DFT results

low-density a-InGaZnO4 (ρ = 4.75 g/cm³), O atom (bonded to 2 In and 2 Zn; 2.88 Å from the defect) at an O vacancy holding one H (charge -1; as H on metal; the missing O was bonded to 1 In and 3 Zn; nearest metals Zn at 1.7 Å, In at 2.0 Å, Zn at 2.3 Å, Zn at 3.1 Å and Zn at 3.2 Å)
functional: r2SCAN meta-GGA
remark: such values missed their lab check; a learned potential made the glass; it may ionize in a larger cell; metals trap two of the electrons, and in HSE06 such forms are almost never as stable as charge +1
oxygen-17 quadrupolar coupling C_Q: 3.05 MHz
η (EFG): 0.57